First-principles data

LDA run on MgZnHgTe3 in C222 (remark: doubtful: it includes the strain energy of another functional's geometry) finished: ΔE relative to the Imm2 configuration = -0.657 meV per atom
SCAN run on CdSn2Se2Te in C2, C2 order with 50% unlike pairs (remark: doubtful: it includes the strain energy of another functional's geometry) finished: ΔE relative to the Imm2 configuration = 1.815 meV per atom
rigid-ion Morse (force field) run on orthorhombic Al2 Mg1 O6 Zr1 in No. 51, Pmma order with 33% unlike pairs finished: ΔE relative to the Imm2 configuration = 6.828 meV per atom
PBEsol run on Ga3PAs2 in Cm finished: ΔE relative to the Imm2 configuration = 2.093 meV per atom
PBEsol run on Ga2AlAs3 in Cc (remark: doubtful: it includes the strain energy of another functional's geometry) finished: ΔE relative to the Imm2 configuration = 0.003 meV per atom
r2SCAN run on Hg3S2Se in Cc (remark: doubtful: it includes the strain energy of another functional's geometry) finished: ΔE relative to the Imm2 configuration = -0.260 meV per atom
HSE06 run on orthorhombic Al1 Ga2 In2 P5 in No. 22 (remark: doubtful: it includes the strain energy of another functional's geometry) finished: ΔE relative to the Imm2 configuration = -2.460 meV per atom
PBEsol run on orthorhombic Al2 Hf1 Mg1 O6 in No. 51, Pmma order with 33% unlike pairs (remark: doubtful: it includes the strain energy of another functional's geometry) finished: ΔE relative to the Imm2 configuration = 37.05 meV per atom